Simulation summary

We ran DFT (PBEsol) on Hf2FePtSb2 in I-42d (-1.2% biaxial strain in the (001) plane) and found that its directionally averaged hole effective mass (harmonic mean) is 1.224 m₀, its energy difference ΔE with respect to the unstrained lattice is 5.081 meV/atom and its ⟨σ<sub>∥</sub>⟩ (tension positive) is -3.527 GPa.

We ran HSE06 hybrid DFT on FeVP<sub>2</sub>O<sub>8</sub>F<sub>2</sub> in P-1, triclinic and found that its net spin moment is 0.4 Bohr magnetons per atom.

When MnPd<sub>2</sub>In in I4/mmm, tetragonal is calculated with PBEsol+DMFT, the computed energy gap is 0.0 eV.

When n = 2 Ruddlesden–Popper Sr<sub>3</sub>Ti<sub>2</sub>O<sub>7</sub> is calculated with r2SCAN meta-GGA, the computed lowest direct band-gap energy E<sub>dir</sub> is 2.643 eV.

When WSe2 in P-6m2 (at 8 GPa) is calculated with r²SCAN+D3(BJ), the computed lowest direct band-gap energy E<sub>dir</sub> is 1.947 eV. In experiments on WSe2 (2H, P63/mmc) at ambient pressure, the smallest direct gap is 1.71 eV (77 K, A exciton transition energy, exciton binding not added).

We ran r2SCAN meta-GGA on Hf<sub>3</sub>RhFe<sub>2</sub>Al<sub>3</sub> in P-62m, hexagonal and found that its formation energy from the elements is -0.5 eV/atom.

When SrIrFe in Imma, orthorhombic is calculated with AM05, the net spin moment is 0.9 Bohr magnetons per atom.

We ran r2SCAN meta-GGA on Ag<sub>6</sub>Si<sub>2</sub>O<sub>7</sub> (silver pyrosilicate) in P2/c, monoclinic (remark: doubtful: the cell may not be fully relaxed) and found that its optical transition energy (median) is 5.872 eV.

When Sc<sub>2</sub>S<sub>2</sub>Te in Immm, orthorhombic ((001)-plane biaxial strain: +3%) is calculated with GW (G0W0@r²SCAN), the computed lowest direct band-gap energy E<sub>dir</sub> is 2.539 eV.

We ran rev-vdW-DF2 on Sn4SeS3Te4 in Cm (+2.4% shear strain between [010] and [100]) and found that its DOS within ~0.4 eV of E<sub>F</sub> is 0.351 states/eV per atom, its energy difference ΔE with respect to the unstrained lattice is 0.452 meV/atom and its shear stress is 0.215 GPa.

When P in R-3m is calculated with DFT-LDA, the electron band mass is 0.45 m₀. In experiments on P (black phosphorus, Cmce), the electron mass is 0.12 m_e (single crystal, cyclotron mass, field perpendicular to bc plane, 10.4 meV, cyclotron resonance).

We ran r2SCAN meta-GGA on Ge<sub>3</sub>SeTe<sub>2</sub> in Pmmn, orthorhombic (uniaxial [100] strain of +2.4%, laterally clamped) and found that its computed lowest direct band-gap energy E<sub>dir</sub> is 0.540 eV.

We ran SevenNet-l3i5+D3(BJ) (machine-learned potential) on Sc<sub>2</sub>CI<sub>2</sub> in R-3m, rhombohedral (initial structure: C2/m) and found that its average volume per atom is 22 Å3/atom.

When TiPdNiAl in P-6m2, hexagonal ((10-10)-plane biaxial strain: +2%) is calculated with r2SCAN meta-GGA (remark: doubtful: the differences between the cells may be largely numerical noise or rounding), the DOS within ~0.2 eV of E<sub>F</sub> is 0.691 states/eV per atom.

We ran r2SCAN meta-GGA on Sn<sub>5</sub>Pb<sub>3</sub>Si<sub>2</sub> in Imm2, orthorhombic and found that its average volume per atom is 34 Å3/atom.

We ran DFT (PBEsol) on BaZrN<sub>2</sub> in R-3m, rhombohedral and found that its DOS within ~0.2 eV of E<sub>F</sub> is 0.176 states/eV per atom and its mean Fermi speed is 2.825 10⁵ m/s.